First-principles data

Zn₄S₃Se [I4/mmm, No. 139] by DFT-PBEsol → electronic DOS in a window of about ±0.2 eV centered on the Fermi energy 0.265 states/eV per atom
La-Au-Ga compound LaAuGa₆ [P4/mmm, No. 123], P = 20 GPa by DFT-PBEsol → electronic DOS in a window of about ±0.2 eV centered on the Fermi energy 0.245 states/eV per atom
Zr2GaN [R-3m] by DFT-PBEsol → electronic DOS in a window of about ±0.2 eV centered on the Fermi energy 0.385 states/eV per atom, avg. Fermi velocity vF 4.503 10⁵ m/s, G_VRH 81.69 GPa, isotropic Young's modulus in the Voigt–Reuss–Hill (VRH) scheme 208.1 GPa, elastic stiffness coefficient c11 281.3 GPa, elastic stiffness coefficient c12 77.05 GPa
Ni-Au-Cd compound NiAu₄Cd [P4/mmm, No. 123] by r2SCAN+rVV10 → electronic DOS in a window of about ±0.2 eV centered on the Fermi energy 0.430 states/eV per atom
La₆Al₂O (lanthanum aluminum oxide) [Fm-3m, No. 225], +1.5% [110] uniaxial strain by r2SCAN+SOC → electronic DOS in a window of about ±0.2 eV centered on the Fermi energy 0.908 states/eV per atom, strain energy 1.258 meV/atom, tension-positive uniaxial stress 0.931 GPa
NbMoSi₂ (niobium molybdenum silicide) [P3m1, No. 156] by DFT-r2SCAN → electronic DOS in a window of about ±0.2 eV centered on the Fermi energy 0.480 states/eV per atom
Sc-Ag-Ga compound Sc₂AgGa₃ [Pmm2, No. 25], P = 8 GPa by vdW-DF3-opt1 → electronic DOS in a window of about ±0.2 eV centered on the Fermi energy 0.550 states/eV per atom
Cr3Si-type Nb₃Rh, ε_biax = +0.75% in the (001) plane by DFT-r2SCAN → electronic DOS in a window of about ±0.2 eV centered on the Fermi energy 0.657 states/eV per atom, strain energy 2.596 meV/atom, average in-plane normal stress (+ tensile, − compressive) 3.242 GPa